Computed values

Formula & Space group & Case & Functional & Remark & Result \\
\hline
TiAl3 & I4/mmm & - & LDA (VWN) & - & DOS near E$_{F}$ (about ±0.4 eV) 0.392 states/eV per atom \\
W2IrCo & P4/mmm & Cu substituting for Co, 1 in 8 & r²SCAN+rVV10 & - & substitution energy 0.5 eV \\
CoPtNi2 & I4/mmm & (100) surface, 7.2 Å film & DFT (r2SCAN) & - & net spin moment 1.0 μB per atom \\
Ga6Te5Se & Cm & sheet, 1 layer & r²SCAN+D3(BJ) & doubtful & ionisation energy 5.3 eV \\
NbNiSn & F-43m & - & DFT (r2SCAN) & - & DOS near E$_{F}$ (about ±0.4 eV) 1.119 states/eV per atom \\
Ru$_{2}$CuO$_{6}$ & P4$_{2}$/mnm, tetragonal & - & DFT-PBEsol & - & c$_{33}$ 409.9 GPa; c$_{44}$ 94.19 GPa; polycrystalline Poisson's ratio ν (Hill average) 0.344 \\
FrYO2 & P63/mmc & - & HISS & - & calculated minimum direct band gap 4.977 eV \\
Ga7SeN8 & Cm & far pair & MACE-MPA-0 (machine-learned potential) & doubtful & pairwise interaction energy ΔE$_{int}$ (positive = repulsive) -0.157 eV \\
Ta$_{2}$NbW$_{5}$ & Pmm2, orthorhombic & neutral tungsten vacancy defect (site 2 of 3), 32-atom cell, chemical potentials of the pure elements & PET-MAD-S 1.6 (machine-learned potential) & - & E$_{f}$ 3.9 eV \\
TiWCo$_{4}$Ru$_{2}$Al$_{4}$ & Pmm2, orthorhombic & - & DFT (r2SCAN) & - & net spin moment 0.2 μB per atom \\
ordered Ge$_{1.5}$Si$_{1.5}$C$_{2}$ & C2, monoclinic & antimony atom occupying a silicon lattice site (site 3 of 3), 1 of 15 replaced & DFT (LDA) & - & DOS near E$_{F}$ (about ±0.4 eV) 0.115 states/eV per atom \\
Sr$_{5}$Zn$_{2}$ & C2/c, monoclinic & (100)-oriented surface, 9.1 Å thick film & PET-OMat-S (machine-learned potential) & - & surface energy γ 0.3 J m⁻² \\